At the transition-state theory on rev-vdW-DF2//r²SCAN+rVV10 level, bis(ethylcyclopentadienyl)ruthenium adsorbed on a full inhibitor layer of methanesulfonic acid (bound by MeSO3H + OH* → CH3SO3* + H2O; 0.7 per nm²) on methylated amorphous SiO2 (a model of SiOCH), with 2.8 Si-CH3 and 1.4 OH per nm² (1.45 nm² cell, gas at 10 Pa) (remark: not checked against measurements; one patch of a glass that a learned potential made; the slab may have a lower form; with estimated vibrations) shows a log10 θ_eq of the intact molecule at 250 °C, neglecting reactions of -9.5.